Calculated properties

crystal & space group & case & method & remark & result \\
\hline
GaN & P63mc & Cr on Ga's site at the threading screw (c-type) dislocation, Burgers vector [0001], line along [0001], lowest core structure found, one defect per 10.4 Å of line & HSE06 on r2SCAN geometries & the same calculation in r2SCAN missed its lab check in Si & defect–dislocation interaction energy at defect charge q = +1, with attraction counted as positive 1.16 eV; defect–dislocation interaction energy at defect charge q = 0, with attraction counted as positive 1.32 eV \\
cubic molybdenum & Im$\bar{3}$m, no. 229 & S_Mo at the 1/2⟨111⟩ edge dislocation, b = 1/2⟨111⟩, ξ ∥ ⟨112⟩, (110) glide plane, defect repeated periodically every 7.7 Å along the line & r2SCAN on PBEsol geometries & this method missed its lab check in other metals & binding energy to the dislocation (positive = attractive) 2.07 eV \\
cubic tungsten & Im$\bar{3}$m, no. 229 & W vacancy at the 1/2⟨111⟩ 71° mixed dislocation, b = 1/2⟨111⟩, ξ ∥ ⟨111⟩, (110) glide plane, defect repeated periodically every 8.2 Å along the line & PBEsol & the same calculation in r2SCAN missed its lab check & binding energy to the dislocation (positive = attractive) 2.12 eV \\
Si & Fd-3m & Au on Si's site at the Frank partial of interstitial type, Burgers vector 1/3⟨111⟩, line along ⟨110⟩, fault plane (111), core structure: 5/7 ring, with every atom fourfold, one defect per 15.4 Å of line & r²SCAN & this method missed its lab check & segregation energy from the bulk (charge state 0) to the dislocation core (charge state -1), Fermi level at mid-gap, sign chosen so that positive means attraction 2.02 eV; defect–dislocation interaction energy at defect charge q = -1, with attraction counted as positive 2.13 eV \\
cubic silicon carbide & F$\bar{4}$3m, no. 216 & nitrogen on the carbon sublattice at the C-core Lomer dislocation, Burgers vector 1/2⟨110⟩, line along ⟨110⟩, glide plane (001), core structure: 5/7 ring, one defect per 12.3 Å of line & HSE06 on r2SCAN geometries & the same calculation in r2SCAN missed its lab check in Si; the crystal between the cell's cores is strongly sheared & defect–dislocation interaction energy at defect charge q = +1, with attraction counted as positive 0.98 eV \\
GaAs & F-43m & Mg on Ga's site at the Ga core of the 90° Shockley partial, Burgers vector 1/6⟨112⟩, line along ⟨110⟩, glide plane (111), core structure: glide set, with the double-period reconstruction, one defect per 16.0 Å of line & HSE06 on r2SCAN geometries & the same calculation in r2SCAN missed its lab check in Si; includes the potential of a charged line, which depends on the cell & segregation energy from the bulk (charge state -1) to the dislocation core (charge state +1), Fermi level at mid-gap, sign chosen so that positive means attraction 0.35 eV; defect–dislocation interaction energy at defect charge q = -1, with attraction counted as positive 0.22 eV \\
cubic germanium & Fd$\bar{3}$m, no. 227 & Cu substituting for Ge at the 90° Shockley partial, Burgers vector 1/6⟨112⟩, line along ⟨110⟩, glide plane (111), core structure: glide set, with the double-period reconstruction, one defect per 16.1 Å of line & HSE06 on r2SCAN geometries & the same calculation in r2SCAN missed its lab check in Si; an electronic state is unsure & binding energy to the dislocation (positive = attractive) at a Fermi level 0.04 eV above the VBM 1.21 eV; binding energy to the dislocation (positive = attractive) at a Fermi level 0.61 eV above the VBM 0.96 eV \\